When Ga2PAs (P3m1) is calculated with LDA, the bulk modulus is 81 GPa.

When Li2BiCl5 (I4/m) is calculated with SevenNet-l3i5+D3(BJ) (machine-learned potential), the bulk modulus is 22 GPa.